DFT results

According to r2SCAN+rVV10, Si6C5Sn (#156) (at 1.5 GPa) has a volumetric change of -1.823 %.
At the hybrid DFT (HSE06) level, Cd2OTe (#122) shows a calculated direct gap Eg,dir of 0.606 eV.